Calculated properties

[rev-vdW-DF2] amorphous SiO2 surface model (OH coverage = 4.1 nm⁻²), band of the symmetric C-H stretch of CH2 bonded to C and Si (one mode per cell) at the reacting site after the step O-H* + Si(nPr)(OMe)3 → O-Si(nPr)(OMe)2* + MeOH, cell covering 1.5 square nanometres (remark: not checked against measurements; one small patch, and a learned potential made the glass; the product may have lower forms): infrared band strength per cell for out-of-plane polarisation = 0.0 km/mol
[DFT-PBEsol] clean Si(001)-2×1, band of the rock of SiH3 bonded to Sn (2 modes per cell) at the reacting site after the step SiH4(g) → SiH3* + H* (at the two atoms of one dimer (bare Si and bare Sn)), 2.4 nm² cell (remark: not checked against measurements; the product may have lower forms): infrared band strength per cell for out-of-plane polarisation = 1.4 km/mol